{"compound": "Au4 V1", "space_group": "I4/m, #87", "method": "DFT-r2SCAN", "cell volume per atom [Å^3/atom]": 17}
{"compound": "Cl6 Cs1 Sn1 Tm1", "space_group": "P312, #149", "method": "r²SCAN+rVV10", "cell volume per atom [Å^3/atom]": 36}